Simulation summary

According to HSE06 on r2SCAN geometries, an O atom (neighbours Ga at 1.84 Å (which has 4 O), Zn at 2.02 Å (4 O), In at 2.19 Å (6 O), In at 2.46 Å (5 O); 2.84 Å from the defect) at an O vacancy (charge +1; the missing O was bonded to 1 In, 1 Ga and 1 Zn; nearest metals In at 1.9 Å, Zn at 2.0 Å, Ga at 2.7 Å, Zn at 3.4 Å and Ga at 3.5 Å) in amorphous In-Ga-Zn-O (In:Ga:Zn = 1:2:1) (remark: not checked against measurements; a learned potential made the glass; it may ionize in a larger cell; this form is never the stable one in HSE06) has a ¹⁷O isotropic hfcc of -100 MHz, a smallest-magnitude ¹⁷O A-tensor principal component of -89.0 MHz, a ¹⁷O hyperfine tensor eigenvalue of second-largest magnitude of -90.0 MHz and a principal ¹⁷O hyperfine coupling constant of largest magnitude of -120 MHz.
At the r2SCAN level, an O atom (bonded to 2 In and 1 Ga; 3.28 Å from the defect) at an O vacancy (charge +2; the missing O was bonded to 4 In; nearest metals In at 2.4 Å, In at 2.6 Å, In at 2.6 Å, In at 2.7 Å and Ga at 3.8 Å) in amorphous In-Ga-Zn-O (In:Ga:Zn = 3:2:1) (remark: such values missed their lab check; a learned potential made the glass) shows a ¹⁷O NMR quadrupolar coupling parameter C_Q of 5.47 MHz and a quadrupole asymmetry parameter η of 0.50.
According to transition-state theory on HSE06-D3(BJ)//r2SCAN+rVV10, bis(ethylcyclopentadienyl)ruthenium adsorbed on a full inhibitor layer of butylphosphonic acid (bound by BuPO3H2 + OH* → PC4H10O3* + H2O; 3.3 per nm²), less one molecule per cell, on amorphous HfO2 with 6.7 OH/nm² (1.19 nm² cell) (remark: not checked against measurements; one patch of a glass that a learned potential made; with estimated vibrations) has an Arrhenius activation energy for molecular desorption (250 °C) of 1.36 eV, a log10(k_des/s⁻¹) for molecular desorption at 150 °C of 2.0, a log10(k_des/s⁻¹) for molecular desorption at 250 °C of 5.2 and a log10(k_des/s⁻¹) for molecular desorption at 350 °C of 7.2.
According to transition-state theory on HSE06-D3(BJ)//r2SCAN+rVV10, the reaction aniline → NHPh* + H* (by N-H scission, opening one of the surface's Si-Si bonds) on NH2/H-terminated Si(100)-(2×1) (one of each per dimer, all NH2 on the same side of the dimer row) (1.18 nm² cell, gas at 10 Pa) (remark: r2SCAN+rVV10 missed its lab check on sticking probabilities; the saddle covers only part of the step) has an Arrhenius activation energy referenced to the adsorbed state at 250 °C of 1.16 eV, a log k (base 10, k in s⁻¹) for the surface reaction from the adsorbed state at 250 °C of 0.0, a log10(k_−1/s⁻¹) for the reverse step at 250 °C of 0.5 and a log10(r_fwd / s⁻¹) per site at 250 °C, reverse reaction neglected of -6.5.
According to r2SCAN, N_O in amorphous In-Ga-Zn-O (In:Ga:Zn = 1:1:2) (at an O site originally bonded to Ga at 1.80 Å, Ga at 1.88 Å, Zn at 1.96 Å) (remark: a learned potential made the glass; not checked against measurements, and a related check on crystals missed; the RPA puts such levels lower in energy; one site in one model) has a (+1/−1) defect level below the bottom of the conduction band of 0.92 eV.
At the PBEsol level, tetragonal (P42/nmc) ZrO2 with Sc on 6.25% of the cation sites and Ta on 6.25% of the cation sites (stress-free, one quasi-random Zr28Sc2Ta2O64 cell) (remark: not checked against measurements) shows a short lattice constant of the pseudocubic cell of 5.059 angstrom, an intermediate pseudocubic lattice constant of 5.062 angstrom and a largest pseudocubic lattice parameter of 5.179 angstrom.
At the PBEsol level, tetragonal (P42/nmc) Hf0.5Zr0.5O2:Ba with Ba at a cation-site fraction of 3.12% and compensating V_O at an O-site fraction of 1.56% (clamped to the polar phase's (111) plane at +2% biaxial strain, in its own lowest orientation, one quasi-random Zr16Hf15BaO63 cell) (remark: not checked against measurements; the tetragonal cell is distorted, and is tetragonal only on average) shows a short lattice constant of the pseudocubic cell of 5.129 angstrom, an intermediate pseudocubic lattice constant of 5.159 angstrom and a largest pseudocubic lattice parameter of 5.182 angstrom.
According to scalar-relativistic Hartree-Fock, an isolated H⁰–Fe⁰ atom pair (lowest electronic state found, relative to the separate atoms) (remark: not checked against measurements) has an interatomic potential at 0.05 Å of 5226.7 eV, an interatomic potential at 0.07 Å of 3311.8 eV, an interatomic potential at 0.1 Å of 1964.1 eV, an interatomic potential at 0.125 Å of 1388.6 eV, an interatomic potential at 0.15 Å of 1031.7 eV and an interatomic potential at 0.2 Å of 621.5 eV.
At the HSE06 level, interstitial O near the interface of amorphous Al2O3 on amorphous InGaZn4O7 (2.5 Å into the amorphous InGaZn4O7 from interface 2, bonded to 3 In at charge 0, bonded to 3 In at charge -2) (remark: one site in one model; a metastable level; the glass itself may hold the carrier; the defect moves or rebonds away from this site; this method missed its lab check; includes rebonding) shows a configuration-coordinate difference ΔQ between the 0 and -1 charge states of 19.4 amu^½ Å.
At the B3LYP-D4/C-PCM level, the aqueous cleavage of the Zn-O bond of Zn(OH)(H2O)2-OZn(OH)(H2O)2 (a cluster model of an oxide of In, Ga, Zn or Sn, such as IGZO or ITO) by acetic acid (3 further explicit waters, etchant at 1 mol/L, a path on which the metal first binds the new group) (remark: this method missed its lab check; the metal has fewer neighbors than in many solids, so may react far more easily than its film; the metal may hold too few waters; ωB97M-V's barriers on metals are below measured ones; forms with a further bridge, which can be much lower, were left out) shows a Gibbs free energy rise ΔG (25 °C, between the two barrier-defining points of ωB97M-V) of 28.2 kJ mol⁻¹.
According to r2SCAN, an O atom (bonded to 2 Ga and 1 Zn; 2.84 Å from the defect) at an O vacancy holding one H (charge +1; as H on metal; the missing O was bonded to 3 Ga; nearest metals Ga at 1.7 Å, Ga at 2.0 Å, Ga at 2.2 Å, Ga at 3.5 Å and Ga at 3.5 Å) in amorphous In-Ga-Zn-O (In:Ga:Zn = 1:3:2) (remark: such values missed their lab check; a learned potential made the glass) has a ¹⁷O NMR quadrupolar coupling parameter C_Q of 5.05 MHz and a quadrupole asymmetry parameter η of 0.55.
At the r2SCAN level, an O atom (bonded to 1 In, 1 Ga and 1 Zn; 3.39 Å from the defect) at interstitial H (charge -1; as H on metal; nearest metals Ga at 1.6 Å, Zn at 1.8 Å, Zn at 2.9 Å, Ga at 3.1 Å and Zn at 3.5 Å) in InGaZnO4 with an amorphous structure (remark: not checked against measurements; a learned potential made the glass; usually not the lowest form at this charge; includes a lasting rearrangement of the glass; without the cell's charged background, about 0.2 eV higher per unit of positive charge; with the core hole its sign may differ) shows a ΔE_B(O 1s, initial state) with respect to the pristine-film O average of -0.50 eV and a ΔE_B(O 1s, initial state) with respect to the same site in the defect-free cell of -0.17 eV.